DFT results

| Crystal | Space group | Functional | Proportion of sulfur p states at the valence band edge [%] | Ag-d weight at the VB edge [%] |
|---|---|---|---|---|
| Ag2BaS2 | P-3m1 | r2SCAN+rVV10 | 68 | 27 |